With DFT-PBEsol, we obtain for Cd3MgS2Se2 (R3m, no. 160) ((0001)-plane biaxial strain: -2%) an energy relative to the unstrained cell of 6.846 meV/atom and a mean in-plane stress, positive in tension of -2.742 GPa. Calculations on alpha-silver gallate (R-3m, no. 166) (shear strain of +2.25% between the [1-100] and [11-20] directions) with DFT-r2SCAN yield an energy relative to the unstrained cell of 1.618 meV/atom and a shear stress of 1.891 GPa. Calculations on FeNaS3 (R-3, no. 148) ((0001)-plane biaxial strain: +1%) with DFT-r2SCAN yield an energy relative to the unstrained cell of 1.680 meV/atom and a mean in-plane stress, positive in tension of 1.383 GPa. Calculations on Sb4Se4TeS (P2/m, no. 10) ((001)-plane biaxial strain: -1.5%) with DFT (LDA) yield an energy relative to the unstrained cell of 3.362 meV/atom and a mean in-plane stress, positive in tension of -1.371 GPa. With r2SCAN+D3(BJ), we obtain for Al2AuAgO4 (P-6m2, no. 187) (uniaxial strain ε = +1% along [0001]) an energy relative to the unstrained cell of 1.493 meV/atom and a uniaxial stress, positive in tension of 4.795 GPa. With GFN1-xTB (tight binding), we obtain for white tin (elemental tin) ((100)-plane biaxial strain: +2.4%) (remark: doubtful) an energy relative to the unstrained cell of -145.5 meV/atom and a mean in-plane stress, positive in tension of -4.141 GPa. Calculations on AlGaInN3 (P3m1, no. 156) ((11-20)-plane biaxial strain: -3%) with DFT-PBEsol yield an energy relative to the unstrained cell of 25.19 meV/atom and a mean in-plane stress, positive in tension of -10.81 GPa. With HISS+SOC, we obtain for Pb4Se2STe (Cm, no. 8) (uniaxial strain ε = +1% along [001]) an energy relative to the unstrained cell of 0.233 meV/atom and a uniaxial stress, positive in tension of -0.230 GPa. Calculations on RbK5P2 (P3m1) (+1.5% biaxial strain in the (0001) plane) with DFT-PBEsol yield an energy relative to the unstrained cell of 1.769 meV/atom and a mean in-plane stress, positive in tension of 0.523 GPa. Calculations on Sn5S2Se2Te (R3m, no. 160) ((10-10)-plane biaxial strain: -1.2%) with DFT-PBEsol yield an energy relative to the unstrained cell of 1.994 meV/atom and a mean in-plane stress, positive in tension of -1.000 GPa. With MACE-MPA-0 (machine-learned potential), we obtain for Sn8AuAgIr2 (I4/mmm, no. 139) (shear strain of +2.25% between the [001] and [100] directions) an energy relative to the unstrained cell of 0.773 meV/atom and a shear stress of 0.457 GPa. Calculations on Ag2ZnSnS4 (I-42m) (+1.5% biaxial strain in the (001) plane) with PET-OMAD-S (machine-learned potential) yield an energy relative to the unstrained cell of 1.708 meV/atom and a mean in-plane stress, positive in tension of 0.781 GPa.